{"compound": "Ru-site Al in the asymmetrical (1 -4 1)/(-11 -4 5) GB (Σ27, 35.4°) of RuAl with the CsCl structure", "system": "lowest-energy of the configurations sampled, 1.77 antisite atoms nm⁻²", "method": "PBEsol + Landauer transport", "remark": "the same calculation in r2SCAN missed its lab check on pure metals' clean boundaries; includes any change in the boundary's own structure", "Δγ_GB (specific resistance change from the clean GB) [fΩ m²]": -0.047}
{"compound": "H solute at the Σ13(431)[-111] symmetric tilt grain boundary of fcc Cu", "system": "interstitial site, solute coverage 1.02 atoms/nm²", "method": "LAK + Landauer transport", "remark": "the same calculation in r2SCAN missed its lab check on pure metals' clean boundaries; may not be converged", "Δγ_GB (specific resistance change from the clean GB) [fΩ m²]": 0.027, "specific resistance (resistance × area) [fΩ m²]": 0.174, "mean electron reflection probability [%]": 16.7, "ballistic Landauer conductance per unit area [×10¹⁵ S/m²]": 0.9612}
{"compound": "interstitial C at the asymmetric 53-degree grain boundary (12 -10 -2 3)/(-4 -6 10 13) in hcp Ru", "system": "number 77 of 123 candidate sites, most stable first, ranked by a machine-learned force field, solute areal density 0.77 nm⁻²", "method": "r2SCAN + Landauer transport", "remark": "this method missed its lab check on pure metals' clean boundaries", "Δγ_GB (specific resistance change from the clean GB) [fΩ m²]": 0.039, "specific resistance (resistance × area) [fΩ m²]": 0.826, "average electron reflection probability on incidence from the (12 -10 -2 3) grain [%]": 53.2, "average electron reflection probability on incidence from the (-4 -6 10 13) grain [%]": 60.2, "ballistic Landauer conductance per unit area [×10¹⁵ S/m²]": 0.6866}
{"compound": "Sc at the Σ5 (210)[001] symmetric tilt grain boundary in fcc Rh", "system": "substituting for Rh, 6.19 solute atoms per nm²", "method": "LAK + Landauer transport", "remark": "the same calculation in r2SCAN missed its lab check on pure metals' clean boundaries; may not be converged", "Δγ_GB (specific resistance change from the clean GB) [fΩ m²]": 0.382, "specific resistance (resistance × area) [fΩ m²]": 0.684, "mean electron reflection probability [%]": 61.9, "ballistic Landauer conductance per unit area [×10¹⁵ S/m²]": 0.9054}
{"compound": "fluorine at a Σ13 (510)[001] symmetrical tilt grain boundary in body-centered cubic molybdenum", "system": "interstitial site, solute coverage 1.32 atoms/nm²", "method": "r2SCAN + Landauer transport", "remark": "this method missed its lab check on pure metals' clean boundaries; may not be converged", "Δγ_GB (specific resistance change from the clean GB) [fΩ m²]": 0.243, "specific resistance (resistance × area) [fΩ m²]": 0.831, "mean electron reflection probability [%]": 50.6, "ballistic Landauer conductance per unit area [×10¹⁵ S/m²]": 0.6090}
{"compound": "Cl at the Σ3(111)[1-10] symmetric tilt CTB of fcc Ir", "system": "on Ir sites, solute coverage 5.21 atoms/nm²", "method": "LAK + Landauer transport", "remark": "the same calculation in r2SCAN missed its lab check on pure metals' clean boundaries; the solute changed the boundary's structure; may not be converged", "Δγ_GB (specific resistance change from the clean GB) [fΩ m²]": 0.836, "specific resistance (resistance × area) [fΩ m²]": 0.936, "mean electron reflection probability [%]": 63.5, "ballistic Landauer conductance per unit area [×10¹⁵ S/m²]": 0.6782}